DFT results

## trigonal B13O6S9 (P3)
r2SCAN+rVV10 results
crystallographic density D_x: 2.45 g/cm^3
energy relative to competing phases: 39 meV atom⁻¹
atomization energy per atom: 5.72 eV atom⁻¹

## monoclinic GePt3Se5 (Cm)
r2SCAN+rVV10 results
volume: 20.0 Å^3/atom